First-principles data

## Si(100)-(2×1), with one H on each dimer atom, reaction Si-H* + SiH3(NiPr2) → Si-SiH3* + HNiPr2 (ligand exchange on a hydrogen-ended surface), 1.18 nm² cell
RPBE//r2SCAN+rVV10 results
remark: not checked against measurements
activation barrier relative to the adsorbed state: 1.21 eV
transition state energy with respect to the isolated reactants: 1.52 eV
ΔE‡_rev (adsorbed products): 1.25 eV
overall reaction barrier, maximum energy rise from any state to a subsequent state, including product desorption: 1.52 eV

## a-SiO₂ (4.1 OH/nm²), reaction O-H* + Si(NCO)4 → O-Si(NCO)3* + HNCO, lateral cell area: 1.45 nm²
r2SCAN+rVV10 results
remark: this method missed its lab check on barriers; one patch of a glass that a learned potential made; the adsorbed and transition states count from slightly different forms of the surface; the slab has a lower form
activation energy from the adsorbed state: 1.37 eV